DFT results

| compound | space group | system | theory | remark | result |
|---|---|---|---|---|---|
| CHCC* + O* → CCC* + OH* step on the (111) surface of Mo | - | - | r2SCAN+rVV10//rev-vdW-DF2 | the same calculation in rev-vdW-DF2 missed its lab check | activation barrier with respect to the separately adsorbed reactants 1.77 eV |
| monoclinic hafnium dioxide | - | P_Hf, charge 0, spin 1/2, about C1 symmetry, nucleus: O with 1 P at 1.59 Å and 2 Hf at 2.19 to 2.22 Å, 1.59 Å from the atom with the most spin | HSE06 hybrid DFT | this charge is never the stable one | isotropic ¹⁷O hyperfine constant A_iso -22.6 MHz; ¹⁷O anisotropic HFCC A_aniso (A∥ = A_iso + 2A_aniso) -14.1 MHz; quadrupolar coupling constant χ of oxygen-17 -5.30 MHz; η_EFG 0.57; N↑ − N↓ in the atom's Voronoi cell 0.075 electrons; s-projected spin magnetization within the atom's PAW sphere 0.003 electrons |
| amorphous ternary oxide containing indium and gallium in a mole ratio of 2 to 1 | - | In atom (with a share of the trapped electrons; neighbours O at 2.08, 2.12 and 2.22 Å; nearest metal In at 2.79 Å; 1.71 Å from the defect) at an O vacancy (charge 0; the missing O was bonded to 3 In and 1 Ga; nearest metals In at 1.7 Å, In at 2.0 Å, Ga at 2.2 Å, In at 2.7 Å and Ga at 3.3 Å) | HSE06 ΔSCF on r2SCAN geometries | not checked against measurements; a learned potential made the glass; includes a lasting rearrangement of the glass | In 3d binding energy relative to the average for indium in the defect-free film -0.14 eV |
| O3 adsorbed at the a-Al2O3 surface with an F density of 7.2 per nm² | - | adsorbed without dissociation, 0.90/nm² | r2SCAN+rVV10 | the gap nearly closes, so it's sensitive to the cell and method; one small patch, and a learned potential made the glass; the surface is metastable, as it has a lower form | Bader net charge on the adsorbed molecule or its fragments -0.08 e; adsorption-induced vacuum level shift -0.46 eV |
| gas-phase reaction PMe2(SMe) → PMe2 + SMe | - | - | a collision-limit estimate on r2SCAN-D4//PBE0-D3(BJ) | not checked against measurements | log10 of the upper-bound first-order rate constant (s⁻¹) in the high-pressure limit at 200 °C -10.7; log10 of the upper-bound first-order rate constant (s⁻¹) in the high-pressure limit at 300 °C -5.6; log10 of the upper-bound first-order rate constant (s⁻¹) in the high-pressure limit at 400 °C -2.0 |
| HfSiO4 | I41/amd | B on O's site | r2SCAN meta-GGA | - | closest boron–oxygen distance, charge state +1 1.59 Å; Δr(B) from the lattice site, q = +1 1.27 Å; closest boron–oxygen distance, charge state 0 1.61 Å; Δr(B) from the lattice site, q = 0 0.77 Å; closest boron–silicon distance, charge state -1 1.82 Å; Δr(B) from the lattice site, q = -1 0.17 Å |
| amorphous SiO2 with 4.1 OH per nm² | - | reaction C5H15N2Si* + H* → CH4 + C4H12N2Si* at a full inhibitor layer of tris(dimethylamino)(methyl)silane (bound by SiMe(NMe2)3 + H* → SiC5H15N2* + C2H7N; 1.4 per nm²), 1.45 nm² cell | r2SCAN+rVV10 | this method missed its lab check on layers' densities and losses; one patch of a glass that a learned potential made; the slab has a lower form | ΔE_rxn to the adsorbed products -0.23 eV; reaction energy to the separated products -0.07 eV; desorption energy of the gaseous by-product 0.16 eV |
| gaseous Ru(C6H6)2 | - | name: bis(benzene)ruthenium | ωB97M-V without VV10//ωB97X-D3(BJ) | - | dipole moment 2.59 D |
| homogeneous gas reaction TaF5 + H → TaF4 + HF (abstraction by H) | - | - | ωB97M-V//ωB97X-D3(BJ) | - | Eckart tunneling correction factor for the highest transition state at 100 °C 1.6; Eckart tunneling correction factor for the highest transition state at 200 °C 1.3; Eckart tunneling correction factor for the highest transition state at 300 °C 1.2; Eckart tunneling correction factor for the highest transition state at 400 °C 1.1 |
| O vacancy with extra NH, near the a-HfO2/a-In2O3 interface | - | within non-crystalline HfO2, 2.0 Å from interface no. 1 | r2SCAN meta-GGA | one site in one model; the passivant doesn't stay bonded at the defect; includes a wider rearrangement of the stack; the same calculation in HSE06 missed its lab check | (+4/+2) charge transition level above the a-In2O3 VBM 0.99 eV; (+2/0) charge transition level above the a-In2O3 VBM 1.05 eV |
| Si dangling-bond defect backed by Ge, O and Si, one each, near the interface of HfO2/SiO2 on Si0.75Ge0.25(001) strained to Si | - | 0.6 Å into the Si0.75Ge0.25 from interface 1, the upper (001) face of Si0.75Ge0.25 against SiO2, total charge 0, reaction: Si• + H2S → Si-SH + H | HSE06 hybrid DFT | one path at one site in one model; the released atom ends up bonded, not free; an end point may not be fully relaxed; more than one step, with one saddle converged; not checked against measurements | activation energy of the forward reaction 0.35 eV |
| gas-phase reaction W(CO)5(thf) → W(CO)5 + THF | - | thf: tetrahydrofuran | a collision-limit estimate on ωB97M-V//PBE0-D3(BJ) | not checked against measurements | log10 of the upper-bound first-order rate constant (s⁻¹) in the high-pressure limit at 200 °C 5.4; log10 of the upper-bound first-order rate constant (s⁻¹) in the high-pressure limit at 300 °C 7.7; log10 of the upper-bound first-order rate constant (s⁻¹) in the high-pressure limit at 400 °C 9.3 |
| Al7BN8 | Cm | Ru on B's site, an ordered alloy | DD-RSH-CAM | less sure for a partly filled d or f shell; a charge may not be stable | (+3/+2) CTL above the VBM 0.25 eV; (+3/+2) CTL below the CBM 5.66 eV |
| O dangling bond (backed by one Ge) with added H near the interface of GeO2 on Ge(001) (model 2) | - | within non-crystalline GeO2, 4.3 Å from interface no. 2 | HSE06 hybrid DFT | one site in one model; a lower structure may be missing; includes a wider rearrangement of the stack; not checked against measurements | binding energy (positive if bound) relative to interstitial H 3.8 Å into the amorphous GeO2 (Fermi level at the VBM of Ge) 2.00 eV; binding energy (positive if bound) relative to interstitial H 3.8 Å into the amorphous GeO2 (Fermi level at mid-gap of Ge) 2.00 eV; binding energy (positive if bound) relative to interstitial H 3.8 Å into the amorphous GeO2 (Fermi level at the CBM of Ge) 1.34 eV |
| C54 titanium disilicide | - | F_i migration, path: the lowest for long-range travel along one line | GGA-PBEsol | a rival form or path lies close; not checked against measurements | lowest eigenvalue of the saddle-point elastic dipole tensor relative to the orientation-averaged ground state (positive for lattice expansion) -5.9 eV; middle eigenvalue of ΔP = P_saddle − ⟨P_ground state⟩, with ⟨ ⟩ the average over orientations (positive for lattice expansion) 1.9 eV; largest eigenvalue of ΔPij = Pij(saddle) − ⟨Pij(ground state)⟩ averaged over orientations (positive for lattice expansion) 3.4 eV |
| gas-phase reaction WCl5(NHMe) → WCl5 + NHMe | - | - | ωB97M(2)//PBE0-D3(BJ) | not checked against measurements; spin-orbit coupling is treated only roughly | DH_298 (bond dissociation enthalpy) 227.9 kJ/mol |
| silicon (100)-(2×1) with a single hydrogen on each dimer atom, after adsorbing 1.7 HF per square nanometre | - | 1.18 nm² surface cell | r2SCAN+rVV10 | a rebuilt layer, which a real surface needn't reach; from a provisional projection | initial-state average ICOHP of the back bonds to Si left unbroken, for surface Si that gains 1 added H neighbours -5.49 eV; ICOHP_avg,after of retained Si–Si back bonds for surface Si coordinated by 1 added H -5.53 eV |
| amorphous In-Ga-Zn-O (In:Ga:Zn = 2:1:2) | - | O atom (neighbours Zn at 1.92 Å (which has 5 O), In at 2.01 Å (4 O), In at 2.02 Å (5 O); 3.02 Å from the defect) at an O vacancy (charge +1; the missing O was bonded to 2 In and 1 Zn; nearest metals In at 2.0 Å, In at 2.1 Å, Zn at 2.3 Å, Zn at 2.9 Å and Ga at 3.6 Å) | LAK on r2SCAN geometries | a learned potential made the glass; it may ionize in a larger cell; this form is never the stable one in HSE06 | s-projected atomic spin population (PAW sphere) 0.005 electrons; on-site p spin magnetisation within the PAW radius 0.039 electrons |
| the gas-phase dissociation Mo(OH)4 → Mo(OH)3 + OH | - | - | CCSD(T)//ωB97X-D3(BJ) | not checked against measurements | bond cleavage energy at 0 K 3.58 eV |
| amorphous In-Ga-Zn-O (In:Ga:Zn = 3:1:1) | - | Ga atom (neighbours O at 1.88, 1.96, 1.96 and 2.01 Å; H at 1.66 Å; nearest metal In at 2.95 Å; 1.66 Å from the defect) at an O vacancy holding one H (charge -1; as H on metal; the missing O was bonded to 3 In and 1 Ga; nearest metals Ga at 1.4 Å, In at 2.0 Å, In at 2.5 Å, In at 3.6 Å and Ga at 3.9 Å) | r2SCAN meta-GGA | such values missed their lab check; a learned potential made the glass; metals trap two of the electrons, and in HSE06 such forms are almost never as stable as charge +1 | gallium-71 quadrupolar coupling C_Q 14.2 MHz; quadrupolar asymmetry 0.30 |
| h-boron nitride | - | W_i, chemical potentials referenced to the elemental phases | HSE06 hybrid DFT | a lower state may be missing; a hybrid suits this metal reservoir poorly; not checked against measurements | defect formation enthalpy with the Fermi energy at midgap 6.47 eV; stable charge state q at midgap EF 1 e; defect formation energy at the valence band maximum (q = +3) 2.51 eV; defect formation energy at the valence band maximum (q = +2) 2.53 eV; defect formation energy at the valence band maximum (q = +1) 3.71 eV; defect formation energy at the valence band maximum (q = 0) 6.50 eV |
| the gas-phase dissociative ionization e⁻ + CH2NH2 → NH2 + CH2⁺ + 2 e⁻ | - | parent molecule: aminomethyl radical | B2GP-PLYP-D3(BJ)//ωB97X-D3(BJ) | not checked against measurements | thermochemical reaction threshold ΔE(0 K) 14.55 eV |
| Hf(CH2)* → Hf* + CH2* on the Hf/N-terminated HfN(100) surface | - | - | r2SCAN+rVV10//rev-vdW-DF2 | this method puts whole depositions too far uphill; the program warned about an electronic state | ΔE_rxn (species adsorbed separately) 1.33 eV |
| Ca/Ti co-substituted wurtzite AlN with cation-site fractions of 25% Ca and 25% Ti | - | cell and ions relaxed to zero stress, one Al24Ca12Ti12N48 SQS cell, single ferroelectric domain | r2SCAN meta-GGA | not checked against measurements | second-order elastic constant C11 247 GPa; second-order elastic constant C12 129 GPa; second-order elastic constant C13 113 GPa; second-order elastic constant C33 197 GPa; second-order elastic constant C44 78 GPa |
| gas-phase dissociation SeH(iPr) → SeH + iPr | - | - | B2GP-PLYP-D3(BJ)//ωB97X-D3(BJ) | not checked against measurements | bond cleavage energy at 0 K 2.52 eV |
| Nb(110) with a terrace F coverage of 0.8 nm⁻² | - | etch step *NbOF + *F → NbOF2(g) (the Nb is an adatom, and takes F from the terrace), 1.23 nm² surface cell | RPBE//r2SCAN+rVV10 | not checked against measurements; a higher saddle may lie on the way; the open-shell product is less sure | Ea,overall (largest rise from any state to a later one, incl. desorption) 3.01 eV |
| amorphous form of In2O3 | - | O atom (bonded to 3 In; 3.39 Å from the defect) at interstitial H (charge -1; as a hydroxyl; nearest metals In at 2.2 Å, In at 2.4 Å, In at 2.5 Å, In at 3.0 Å and In at 3.4 Å) | HSE06 on r2SCAN geometries | such values missed their lab check; a learned potential made the glass; it may ionize in a larger cell; metals trap two of the electrons, and in HSE06 such forms are almost never as stable as charge +1 | ¹⁷O quadrupole coupling constant (C_Q) 4.24 MHz |
| gas-phase reaction RuCpEt(CO)2 + NH3 → RuEt(NH2)(CO)2 + CpH | - | - | ωB97M-V | - | magnitude of the imaginary vibrational frequency at the first-order saddle point 662 cm^-1; dTS(N-H), breaking bond 1.567 Å; dTS(Ru-C), breaking bond 3.178 Å; C-H distance of the forming bond at the TS 1.214 Å; Ru-N distance of the forming bond at the TS 2.104 Å |
| H-terminated Si0.5Ge0.5(100)-(2×1) (one H per dimer atom) | - | C atom (in C2H5; bonded to 3 H and C) of reacted AlEt3 (split into C4H10Al (on Ge) and C2H5 (on Si)), at a coverage of 0.82/nm² | r2SCAN ΔSCF on r2SCAN+rVV10 geometries | its lab check passed, but had no case like this; one random arrangement of the alloy; other products may be lower | binding energy Eb of the carbon 1s level with respect to the vacuum level of the surface without adsorbates (calibrated to one measured line) 289.98 eV |
| Au(111) (clean surface) | - | ordered monolayer of the thiol C12H10S (R-SH → RS* + ½ H2, R = biphenyl-4-yl) | BEEF-vdW on rev-vdW-DF2 geometries | this kind of calculation missed its lab check; without the metal adatoms that real thiolates bind; without the herringbone reconstruction | most favourable monolayer density in terms of energy per molecule (of 3.43, 3.92 and 4.58) 3.43 molecules/nm² |
| gas-phase dissociative ionization e⁻ + RuCp(CO) → RuCp⁺ + CO + 2 e⁻ | - | - | CCSD(T)//ωB97X-D3(BJ) | not checked against measurements; some of this molecule's thresholds have a large triples correction | thermochemical reaction threshold ΔE(0 K) 7.99 eV |
| monoclinic (P21/c) ZrO2 with Si on 6.25% of the cation sites | - | clamped to the polar phase's (111) plane at +3% biaxial strain, in its own lowest orientation, one quasi-random Zr30Si2O64 cell | r2SCAN meta-GGA | not checked against measurements | direction-averaged clamped-strain static permittivity 21.1; clamped static out-of-plane κ for a long axis about 55° and a 2-fold axis about 55° to the film normal, the normal lying in the obtuse angle 20.8; orientationally averaged ε∞ 4.85; smallest eigenvalue of the static εr tensor at zero strain change 17.0; second-largest principal static permittivity at constant strain 22.0; ε_max^S (static, largest principal value) 24.4 |